Calculations on calcium chloride (CaCl2) (Fm-3m, no. 225) with r²SCAN yield a theoretical lowest direct bandgap of 5.356 eV. Measurements on CaCl2 (Pnnm) find a band gap of 10.5 eV (single crystal, XPS and quantum yield).
With GFN1-xTB (tight binding), we obtain for ZrW2TaSe5S3 (Pm, no. 6) (remark: doubtful: it relaxed to a cell whose proportions differ from the given one's by over 8%) a DOS near EF (about ±0.4 eV) of 0.554 states/eV per atom and a mixing energy relative to TaW2ZrS8 and TaW2ZrSe8 in the Pmm2 structure of 0.932 meV atom⁻¹.
With r2SCAN0, we obtain for a neutral Al-on-In antisite (site 3 of 3) in In3Al2AsSb4 (Cm) (30-atom cell) a theoretical maximum gap around the Fermi energy of 1.828 eV and a theoretical energy gap between occupied and unoccupied states of 1.828 eV.
Calculations on substitutional tin on the antimony site (SnSb) (site 4 of 4) in ordered InP0.2Sb0.8 (R3m, no. 160) (1 in 12) with PBEsol (remark: doubtful: it relaxed to a cell whose proportions differ from the given one's by over 8%) yield a DOS near EF (about ±0.4 eV) of 0.134 states/eV per atom.
With PET-OMAD-S+D3(BJ) (machine-learned potential), we obtain for a neutral Pb vacancy (8-fold site) in Pb3ZrTi2O9 (Pm) (30-atom cell, from the pure elements) a formation energy E_f of 4.24 eV.
With PET-OMAD-S (machine-learned potential), we obtain for W substituting for Nb (6-fold site) in Nb3B2 (P4/mbm) (1 in 18) a substitutional energy of 0.53 eV.
With PBEsol, we obtain for the (11-20) surface of AuCuSnBi (P3m1) (6.7 Å film) a work function φ of 4.53 eV.
Calculations on a neutral antimony vacancy (VSb) (site 1 of 2) in GeSb2S2Te2 (R3m, no. 160) (28-atom cell, from the pure elements) with vdW-DF (remark: doubtful: it includes the strain energy of another functional's geometry) yield a formation energy E_f of 0.08 eV.
Calculations on SnTiSe4 (Imma, no. 74) with PBE (remark: doubtful: it includes the strain energy of another functional's geometry) yield an E_f of -0.66 eV per atom.
With PET-OMat-S (machine-learned potential), we obtain for AlAgRhRu (F-43m, no. 216) a lowest ω_opt(Γ) (< 0 if imaginary) of 127.9 cm-1.
With PBE+D3, we obtain for substitutional bismuth on the selenium site (BiSe) in a sheet of ordered AlTe0.5Se0.5 (1 in 12) (remark: doubtful) an electron affinity χ of 4.89 eV.
With PBEsol, we obtain for N substituting for O (site 4 of 4) in MgZn3O4 (P3m1) (1 in 16) a substitutional energy of 4.39 eV.
Calculations on a neutral gallium vacancy (VGa) (next to 4 P) in Ga4In2P3Sb3 (Pmm2, no. 25) (24-atom cell) with PBEsol yield a DOS near EF (about ±0.4 eV) of 0.251 states/eV per atom.
Calculations on Sn3Ge5S4Se4 (Pm, no. 6) with rev-vdW-DF2 yield a theoretical bandgap of 0.76 eV.
Calculations on AlBN2 (P3m1, no. 156) with PBEsol yield a theoretical bandgap of 4.09 eV.
Calculations on PbSn4 (I-4m2) with PBE (remark: doubtful) yield a DOS near EF (about ±0.2 eV) of 0.127 states/eV per atom.
With PBE, we obtain for SnPb2SeTe2 (Cm, no. 8) (remark: doubtful: it includes the strain energy of another functional's geometry) an E_f of -0.40 eV per atom.
Calculations on ε-hafnium dihydride (I4/mmm, no. 139) with optB86b-vdW yield a DOS near EF (about ±0.4 eV) of 0.203 states/eV per atom.
Calculations on NiPtCu4Fe2 (Amm2, no. 38) with revTPSS yield a DOS near EF (about ±0.4 eV) of 0.671 states/eV per atom, a spin polarisation near the Fermi level of -54.23 % and a max. atomic spin moment ms of 2.940 μ_B.
With PBE, we obtain for a neutral aluminum vacancy (VAl) (site 2 of 4) in Al2GaN3 (P3m1, no. 156) (48-atom cell) a net magnetic moment of the simulation cell (spin only) of 2.999 μ_B and a max. atomic spin moment ms of 0.452 μ_B.
With PET-OMAD-S (machine-learned potential), we obtain for SnGe2SeTe2 (P3m1, no. 156) an E_f of -0.21 eV per atom.
With HSE06@PBE, we obtain for substitutional gold on the zinc site (AuZn) in zinc silicate phase II (1 in 8) a theoretical energy gap between occupied and unoccupied states of 1.657 eV, a net magnetic moment of the simulation cell (spin only) of 1 μ_B and a max. atomic spin moment ms of 0.445 μ_B.
Calculations on LaSn2Pb (P4/mmm) with PET-OMAD-S (machine-learned potential) yield a bulk modulus B of 54 GPa.
Calculations on the (11-20) surface of B3BiAsSb (P3m1) (7.3 Å film) with PBE yield an electron affinity χ of 4.38 eV.